Zn at an Ti site in a-TiB$_{2}$, mean over sites | r²SCAN (remark: not checked against measurements; a learned potential made the glass; sites were chosen for an easy hop of the host's atom) | barrier to hop into a neighbouring Ti vacancy: 0.62 eV
Re on Ti's site in amorphous Ti42Si8N50, mean over sites | r²SCAN (remark: not checked against measurements; a learned potential made the glass; the electronic state varies in some hops; sites were chosen for an easy hop of the host's atom) | barrier to hop into a neighbouring Ti vacancy: 1.64 eV
Pt at an Ti site in a-TiSi, mean over sites | PBEsol on r²SCAN geometries (remark: not checked against measurements; a learned potential made the glass; sites were chosen for an easy hop of the host's atom) | barrier to hop into a neighbouring Ti vacancy: 0.68 eV
Bi at an Ti site in a-Ti$_{35}$Al$_{15}$N$_{50}$, mean over sites | r²SCAN (remark: not checked against measurements; a learned potential made the glass; some hops don't start from their lowest state; only 1 site gave a value; sites were chosen for an easy hop of the host's atom) | barrier to hop into a neighbouring Ti vacancy: 0.07 eV
Ge at an Ti site in a-Ti$_{38}$B$_{25}$N$_{37}$, mean over sites | PBEsol on r²SCAN geometries (remark: not checked against measurements; a learned potential made the glass; other atoms move most in some hops; some hops don't start from their lowest state; sites were chosen for an easy hop of the host's atom) | barrier to hop into a neighbouring Ti vacancy: 0.48 eV | activation energy of the vacancy hop relative to Ti's own (barrier difference less binding): -0.79 eV
Au at an Ti site in a-Ti$_{35}$Al$_{15}$N$_{50}$, mean over sites | r²SCAN (remark: not checked against measurements; a learned potential made the glass; sites were chosen for an easy hop of the host's atom) | barrier to hop into a neighbouring Ti vacancy: 0.71 eV
Pd on Ti's site in amorphous Ti38B25N37, mean over sites | RPBE on r²SCAN geometries (remark: not checked against measurements; a learned potential made the glass; sites were chosen for an easy hop of the host's atom) | barrier to hop into a neighbouring Ti vacancy: 0.64 eV
Sb at an Ti site in a-Ti$_{47}$N$_{33}$O$_{20}$, mean over sites | r²SCAN (remark: not checked against measurements; a learned potential made the glass; some hops don't start from their lowest state; sites were chosen for an easy hop of the host's atom) | barrier to hop into a neighbouring Ti vacancy: 0.33 eV
Be at an Ti site in a-Ti$_{38}$B$_{25}$N$_{37}$, mean over sites | PBEsol on r²SCAN geometries (remark: not checked against measurements; a learned potential made the glass; some hops don't start from their lowest state; sites were chosen for an easy hop of the host's atom) | barrier to hop into a neighbouring Ti vacancy: 0.27 eV